Within HSE06, MnCo3 (space group I4/mmm) (remark: doubtful: it includes the strain energy of another functional's geometry) is found to have a formation energy from the elements of 0.07 eV atom⁻¹. Cr3Mn4 (space group I4/mmm) was studied in r2SCAN+rVV10 (remark: doubtful: a missing or small moment may come from starting with too little spin, or none), where its formation energy from the elements equals 0.34 eV atom⁻¹. Within r2SCAN, Au4Ag3In2 (space group C2/m) is found to have a formation energy from the elements of -0.13 eV atom⁻¹. In4NPAs2 (space group Pmm2) was studied in PBEsol, where its formation energy from the elements equals -0.06 eV atom⁻¹. Within HSE06, InAlBP3 (space group P3m1) is found to have a formation energy from the elements of -0.16 eV atom⁻¹. Within WC, Tl2TeCl2Br4 (space group C2/m) (remark: doubtful: it includes the strain energy of another functional's geometry) is found to have a formation energy from the elements of -0.73 eV atom⁻¹. LaRu2GeP (space group I4mm) was studied in PBEsol, where its formation energy from the elements equals -0.93 eV atom⁻¹. Within LDA, NiCo2Ge2 (space group P-6m2) (remark: not the ground state; doubtful: it includes the strain energy of another functional's geometry) is found to have a formation energy from the elements of -0.20 eV atom⁻¹. Within r2SCAN+SOC, Zr3Au2Zn4 (space group C2/m) (remark: doubtful: it includes the strain energy of another functional's geometry) is found to have a formation energy from the elements of -0.48 eV atom⁻¹. Within PBEsol, Fr4CuBr3 (space group Cmmm) is found to have a formation energy from the elements of -1.18 eV atom⁻¹. An atomically thin sheet of VCdI4 (space group C2/m) (1 ML) was studied in LDA (remark: doubtful: it includes the strain energy of another functional's geometry), where its formation energy from the elements equals -0.81 eV atom⁻¹. Within HSE06, SrSbVO5 (space group P-1) is found to have a formation energy from the elements of -2.43 eV atom⁻¹. Mg2ZnS2Te (space group Cmc21) was studied in PET-MAD-S 1.6+D3(BJ) (machine-learned potential), where its formation energy from the elements equals -1.28 eV atom⁻¹. Within HSE06+D3(BJ), PtSnV2Se8 (space group C2/m) (remark: doubtful: it includes the strain energy of another functional's geometry) is found to have a formation energy from the elements of -0.54 eV atom⁻¹. V5PtC2 (space group Immm) was studied in LDA (remark: doubtful: it includes the strain energy of another functional's geometry), where its formation energy from the elements equals -0.46 eV atom⁻¹. SrIn5 (space group P6/mmm) was studied in HSE06 (remark: doubtful: it includes the strain energy of another functional's geometry), where its formation energy from the elements equals -0.26 eV atom⁻¹. Within r2SCAN+SOC, PtCuZn3 (space group C2/c) (remark: doubtful: it includes the strain energy of another functional's geometry) is found to have a formation energy from the elements of -0.31 eV atom⁻¹. Within rVV10, ZrMoS2Te2 (space group Cm) is found to have a formation energy from the elements of -0.76 eV atom⁻¹. Sr2ScCuO6 (space group Fm-3m) was studied in SevenNet-0 (machine-learned potential), where its formation energy from the elements equals -2.12 eV atom⁻¹. CdGaSbTe (space group R3m) was studied in r2SCAN, where its formation energy from the elements equals -0.35 eV atom⁻¹. Experimentally, YSi (Cmcm) has a formation enthalpy of -135 kJ/mol (298 K). Within MACE-MPA-0 (machine-learned potential), CrB-type YSi (space group Cmcm) is found to have a formation energy from the elements of -0.85 eV atom⁻¹. RuNi8 (space group I4/mmm) was studied in HSE06 (remark: doubtful: it includes the strain energy of another functional's geometry), where its formation energy from the elements equals -0.05 eV atom⁻¹. Within SevenNet-l3i5 (machine-learned potential), Cs3F2Cl (space group P-3m1) is found to have a formation energy from the elements of -2.43 eV atom⁻¹. Within LDA, ZrCoGe (space group Pnma) (remark: doubtful: it includes the strain energy of another functional's geometry) is found to have a formation energy from the elements of -0.74 eV atom⁻¹.